Computed values

| crystal | space group | system | functional | remark | cleavage energy [J/m²] |
|---|---|---|---|---|---|
| VPt3Se8 | P-3m1 | two-dimensional crystal, thickness of 2 layers | PBE+D3(BJ) | - | 0.71 |
| 3R-WS2 | R3m | sheet, 1 layer | PBE+D3(BJ) | - | 0.55 |
| PtS2 | P-3m1 | two-dimensional crystal, thickness of 2 layers | PET-OMAD-S+D3(BJ) (machine-learned potential) | - | 0.96 |
| ZrSe3 | P21/m | two-dimensional crystal, 1L nanosheet | PBE+D3(BJ) | - | 0.44 |
| SnPtS4 | C2/m | two-dimensional crystal, 1L nanosheet | LDA | - | 0.27 |
| In2SbBi | P4mm | sheet, 2 layers | PBE+D3(BJ) | doubtful | 1.01 |
| Janus SnSSe | - | two-dimensional crystal, thickness of 5 layers | PBE+D3(BJ) | - | 0.37 |
| HfZrSn2S8 | Pm | sheet, 1 layer | PET-OMAD-S+D3(BJ) (machine-learned potential) | - | 0.56 |
| alpha-GaGeTe | - | two-dimensional crystal, thickness of 2 layers | LDA | - | 0.18 |
| TaSnSe4 | P2/m | two-dimensional crystal, 1L nanosheet | PBE+D3(BJ) | - | 0.43 |
| SnO2 | P63mc | sheet, 3 layers | LDA | - | 0.32 |
| GaS | R-3m | two-dimensional crystal, 1L nanosheet | PBE+D3(BJ) | - | 0.29 |